Calculated properties

[RPBE] Al3Ga5O12 in P1: calculated band gap = 3.1 eV
[HSE06@PBE] InGaAlN3 in P3m1, (0001) biaxial strain, ε = +0.75%: calculated band gap = 1.9 eV